Simulation summary

HSE06 + spin-orbit coupling gives free holes in 4H-silicon carbide (space group P6_3mc) a peak relaxation-time-normalized power factor at room temperature of 14 ×10¹⁰ W/(m K² s), a peak relaxation-time-normalized power factor at 600 K of 38 ×10¹⁰ W/(m K² s) and a peak relaxation-time-normalized power factor at 900 K of 64 ×10¹⁰ W/(m K² s).
HSE06 + spin-orbit coupling predicts that holes in ScGa7N8 (space group Cm) has a peak relaxation-time-normalized power factor at room temperature of 15 ×10¹⁰ W/(m K² s), a peak relaxation-time-normalized power factor at 600 K of 40 ×10¹⁰ W/(m K² s) and a peak relaxation-time-normalized power factor at 900 K of 54 ×10¹⁰ W/(m K² s).
r2SCAN + spin-orbit coupling predicts that conduction electrons in HSeY (space group P-6m2) has a maximum power factor per unit relaxation time (PF/τ) for Seebeck magnitudes ≥ 100 μV/K at room temperature of 2.5 ×10¹⁰ W/(m K² s) and a maximum power factor per unit relaxation time (PF/τ) for Seebeck magnitudes ≥ 100 μV/K at 600 K of 24 ×10¹⁰ W/(m K² s).
HSE06 + spin-orbit coupling predicts that conduction electrons in α-lead fluoride has a maximum power factor per unit relaxation time (PF/τ) for Seebeck magnitudes ≥ 100 μV/K at room temperature of 14 ×10¹⁰ W/(m K² s).